Computed values

Crystal; Case; Method; Remark; Result
Li/Sc co-substituted wurtzite ZnO with cation-site fractions of 4.17% Li and 4.17% Sc; zero pressure, one Zn44Li2Sc2O48 SQS, single-domain state; r2SCAN+rVV10; -; "clamped-ion piezoelectric constant e33 -0.67 C/m²; internal-strain part of the piezoelectric constant e33 2.08 C/m²; clamped-ion elastic constant C33 302 GPa"
polar orthorhombic (Pca21) Hf0.25Zr0.75O2 with Ge on 6.25% of the cation sites; stress-free, one quasi-random Zr23Hf7Ge2O64 cell, single domain, axis 1 the long one and 3 along the polarization as counted from fluorite; r2SCAN+rVV10; -; "clamped-ion piezoelectric constant e33 0.59 C/m²; internal-strain part of the piezoelectric constant e33 -2.42 C/m²; clamped-ion elastic constant C33 440 GPa"
cation-deficient wurtzite GaN with 2.08% of cation sites vacant to compensate Ge on 6.25% of cation sites; zero pressure, one Ga44Ge3N48 SQS, single-domain state; r2SCAN+rVV10; -; "clamped-ion piezoelectric constant e33 -0.84 C/m²; internal-strain part of the piezoelectric constant e33 1.65 C/m²; clamped-ion elastic constant C33 464 GPa"
polar orthorhombic (Pca21) HfO2 with In on 12.5% of the cation sites and Nb on 12.5% of the cation sites; stress-free, one quasi-random Hf24In4Nb4O64 cell, single domain, axis 1 the long one and 3 along the polarization as counted from fluorite; r2SCAN+rVV10; -; "clamped-ion piezoelectric constant e33 0.61 C/m²; internal-strain part of the piezoelectric constant e33 -2.20 C/m²; clamped-ion elastic constant C33 443 GPa"
wz-GaN with a cation-site Sc concentration of 41.7%; (0001)-oriented film at +2% biaxial strain, single Ga28Sc20N48 special quasirandom structure, monodomain; r2SCAN+rVV10; -; "clamped-ion piezoelectric constant e33 -0.71 C/m²; internal-strain part of the piezoelectric constant e33 3.61 C/m²; clamped-ion elastic constant C33 317 GPa"
charge-compensated Ga/Sc co-doped polar orthorhombic Hf0.5Zr0.5O2 (Pca2_1) with Ga on 6.25% and Sc on 6.25% of cation sites and vacancies on 3.12% of O sites; at zero stress, single quasirandom Hf14Zr14Ga2Sc2O62 supercell without domain walls, tensor axes: 1 long axis, 3 along P (P = 0 in fluorite); r2SCAN+rVV10; a more distorted form of the stress-free polar phase is lower; "clamped-ion piezoelectric constant e33 0.47 C/m²; internal-strain part of the piezoelectric constant e33 -2.21 C/m²; clamped-ion elastic constant C33 432 GPa"
HfO2 (Pca2₁) doped with Sn at 6.25% of the cation sublattice; film orientation (001), biaxial strain +2%, alloy model: one Hf30Sn2O64 SQS, domain state: single, tensor axes: 1 = long axis, 3 = P direction from the fluorite reference; r2SCAN+rVV10; -; "clamped-ion piezoelectric constant e33 0.55 C/m²; internal-strain part of the piezoelectric constant e33 -2.90 C/m²; clamped-ion elastic constant C33 435 GPa"
polar Pca2₁ ZrO2 containing Ca on 3.12% of cation sites together with compensating O-site vacancies on 1.56% of O sites; film orientation (001), biaxial strain +3%, alloy model: one Zr31CaO63 SQS, domain state: single, tensor axes: 1 = long axis, 3 = P direction from the fluorite reference; r2SCAN+rVV10; -; "clamped-ion piezoelectric constant e33 0.53 C/m²; internal-strain part of the piezoelectric constant e33 -2.95 C/m²; clamped-ion elastic constant C33 387 GPa"
polar Pca2₁ ZrO2 containing Zn on 3.12% of cation sites together with compensating O-site vacancies on 1.56% of O sites; film orientation (001), biaxial strain -2%, alloy model: one Zr31ZnO63 SQS, domain state: single, tensor axes: 1 = long axis, 3 = P direction from the fluorite reference; r2SCAN+rVV10; functionals disagree widely; "clamped-ion piezoelectric constant e33 0.65 C/m²; internal-strain part of the piezoelectric constant e33 -1.53 C/m²"
polar Pca2₁ Hf0.5Zr0.5O2 containing Gd on 12.5% of cation sites together with compensating O-site vacancies on 3.12% of O sites; film orientation (111), biaxial strain +2%, alloy model: one Hf14Zr14Gd4O62 SQS, domain state: single, tensor axes: 1 = long axis, 3 = P direction from the fluorite reference; r2SCAN+rVV10; "the polar phase is strongly distorted; functionals disagree widely"; "clamped-ion piezoelectric constant e33 0.47 C/m²; internal-strain part of the piezoelectric constant e33 -0.91 C/m²"
wurtzite GaN with Ca on 16.7% of the cation sites and Ti on 16.7% of the cation sites; (0001) film at -2% biaxial strain, one quasi-random Ga32Ca8Ti8N48 cell, single domain; r2SCAN+rVV10; -; "clamped-ion piezoelectric constant e33 -0.98 C/m²; internal-strain part of the piezoelectric constant e33 1.74 C/m²; clamped-ion elastic constant C33 388 GPa"
polar orthorhombic (Pca21) Hf0.5Zr0.5O2 with Yb on 18.8% of the cation sites and compensating vacancies on 4.69% of the O sites; stress-free, one quasi-random Hf13Zr13Yb6O61 cell, single domain, axis 1 the long one and 3 along the polarization as counted from fluorite; r2SCAN+rVV10; the polar phase is strongly distorted; "clamped-ion piezoelectric constant e33 0.41 C/m²; internal-strain part of the piezoelectric constant e33 -0.88 C/m²; clamped-ion elastic constant C33 426 GPa"
HfO2 (Pca2₁) doped with Ce at 37.5% of the cation sublattice; at zero stress, single quasirandom Hf20Ce12O64 supercell without domain walls, tensor axes: 1 long axis, 3 along P (P = 0 in fluorite); r2SCAN+rVV10; "the polar phase is strongly distorted; functionals disagree widely"; "clamped-ion piezoelectric constant e33 0.47 C/m²; internal-strain part of the piezoelectric constant e33 0.40 C/m²"
polar orthorhombic (Pca21) Hf0.5Zr0.5O2 with Y on 6.25% of the cation sites, Ti on 3.12% of the cation sites and compensating vacancies on 1.56% of the O sites; stress-free, one quasi-random Zr15Hf14Y2TiO63 cell, single domain, axis 1 the long one and 3 along the polarization as counted from fluorite; r2SCAN+rVV10; -; "clamped-ion piezoelectric constant e33 0.59 C/m²; internal-strain part of the piezoelectric constant e33 -1.84 C/m²; clamped-ion elastic constant C33 433 GPa"
Y,W-codoped polar orthorhombic ZrO2 (Pca2₁) with 12.5% Y and 6.25% W on the cation sites; at zero stress, single quasirandom Zr26Y4W2O64 supercell without domain walls, tensor axes: 1 long axis, 3 along P (P = 0 in fluorite); r2SCAN+rVV10; -; "clamped-ion piezoelectric constant e33 0.62 C/m²; internal-strain part of the piezoelectric constant e33 -2.51 C/m²; clamped-ion elastic constant C33 419 GPa"
wz-Al0.75Sc0.25N with a cation-site Ga concentration of 16.7%; (0001)-oriented film at -1% biaxial strain, single Al28Sc12Ga8N48 special quasirandom structure, monodomain; r2SCAN+rVV10; -; "clamped-ion piezoelectric constant e33 -0.66 C/m²; internal-strain part of the piezoelectric constant e33 2.39 C/m²; clamped-ion elastic constant C33 406 GPa"